Task: estimate the r²SCAN+U result for ilmenite-type CuVO3 (space group R-3).
Answer: formation energy from the elements -1.80 eV per atom